Simulation summary

r²SCAN run on Sr2Pd4Zn3In [P-4m2, tetragonal], neutral strontium vacancy (VSr), 30-atom supercell finished: average outward movement of the atoms coordinating the defect site = -0.022 Å, maximum host-atom displacement = 0.112 Å
LAK run on ScPd5Sb [P4/mmm, tetragonal], neutral antisite scandium on the palladium sublattice (ScPd) (10-fold site), 28-atom supercell, elemental reference states (remark: doubtful: it includes the strain energy of another functional's geometry) finished: E_f = 0.83 eV
LDA run on ordered Cd0.6Zn0.4S0.4Te0.6 [R3m, rhombohedral], (11-20) surface plane, 8.5 Å thick film finished: theoretical VBM–CBM gap = 1.46 eV
r²SCAN run on Rb2TeN2 [C2/c], neutral Te vacancy, 30-atom cell finished: average outward movement of the atoms coordinating the defect site = -0.280 Å, maximum host-atom displacement = 1.232 Å
r²SCAN run on BaVF6 [R-3, rhombohedral], (11-20) surface plane, 3.7 Å thick film finished: γ_surf = 0.30 J m-2
r²SCAN-L run on Ti4Mo3 [C2/m, monoclinic] finished: theoretical VBM–CBM gap = 0.00 eV
HSE06 run on Ca4Bi4O8ICl3 [Cm] finished: E_f = -2.01 eV/atom
r²SCAN run on Ge2PtS2Te2, neutral platinum vacancy (VPt) in a sheet, 35-atom supercell finished: vertical distance between the top and bottom atoms = 6.171 Å, average outward movement of the atoms coordinating the defect site = -0.259 Å, maximum host-atom displacement = 0.546 Å
PBEsol run on V4In2CN [P-3m1, trigonal], (10-10) surface plane, 7.8 Å thick film finished: magnetic moment = 0.14 μ_B/atom
PBEsol run on Co5Ag2Cu [P3m1, trigonal] finished: cell parameter a = 2.585 Å, lattice parameter c = 16.91 Å
PBEsol run on NpOS [P4/nmm, tetragonal] (remark: doubtful) finished: D(E) averaged from about 0.4 eV below to about 0.4 eV above E_F = 1.718 states/eV per atom, spin polarization P close to the Fermi level = 99.29 %
LDA run on TiCoAl [I4mm, tetragonal], (100) surface plane, 8.5 Å thick film finished: work function φ = 4.14 eV
HSE06 run on Pt9Zn2Sn [P4/mmm, tetragonal], nickel at the platinum position (NiPt) (site 1 of 4), substitution level 1/18 (remark: doubtful: it includes the strain energy of another functional's geometry) finished: substitutional energy = 0.38 eV
LDA run on CdHg2S3 [Cmc21], In substituting for Hg, 1 in 12 finished: theoretical energy separation between the highest filled and lowest empty states = 0.000 eV
LDA run on Zr4CuNi [I422, tetragonal] finished: average volume per atom = 17.5 A^3/atom
MGGAC run on TaVGe [Pnma], (010) surface, 6.8 Å film finished: D(E) averaged from about 0.2 eV below to about 0.2 eV above E_F = 0.578 states/eV per atom
HSE06 run on La3Ni2N3Sb2 [I4/mmm] finished: D(E) averaged from about 0.4 eV below to about 0.4 eV above E_F = 0.190 states/eV per atom
rev-vdW-DF2 run on Mn3Fe4Co [Pmm2, orthorhombic] (remark: doubtful) finished: D(E) averaged from about 0.4 eV below to about 0.4 eV above E_F = 1.240 states/eV per atom, spin polarization P close to the Fermi level = 0.42 %, max. atomic spin moment m_s = 0.757 Bohr magnetons
vdW-DF-cx run on Pd5CuAl6 [P2/m], neutral H interstitial, 24-atom cell finished: D(E) averaged from about 0.4 eV below to about 0.4 eV above E_F = 0.247 states/eV per atom
r²SCAN run on Ca2Zn2As3 [P-1, triclinic], neutral calcium vacancy (VCa) (10-fold site), 28-atom supercell finished: average outward movement of the atoms coordinating the defect site = -0.020 Å, maximum host-atom displacement = 0.132 Å
HSE06 run on InGa5P6 [Pmm2, orthorhombic], neutral antisite indium on the gallium sublattice (InGa) (site 2 of 3), 24-atom supercell, elemental reference states (remark: doubtful: it includes the strain energy of another functional's geometry) finished: E_f = 0.55 eV
r²SCAN run on La2Pt3ZnSn4 [P-4m2] finished: D(E) averaged from about 0.4 eV below to about 0.4 eV above E_F = 0.378 states/eV per atom
PET-OMat-S (machine-learned potential) run on ordered CaRu2BSn0.5Si1.5 [I4mm, tetragonal] finished: isotropic shear modulus μ (Hill approximation) = 80.09 GPa, VRH Young's modulus = 200.2 GPa, max. Γ phonon freq. (computed cell) = 709.2 1/cm, energy relative to the composition-weighted average of CaRu2BSi2 and CaRu2BSn2 in their P4/mmm forms = 12.80 meV atom⁻¹, Poisson's ratio ν_H in the Hill approximation = 0.250, polycrystalline longitudinal sound velocity = 6.261 km/s
r²SCAN+D3(BJ) run on LaHCl2 [Cmcm, orthorhombic] (remark: doubtful) finished: directional harmonic mean hole mass ⟨1/m_h*⟩⁻¹ = 2.170 m_0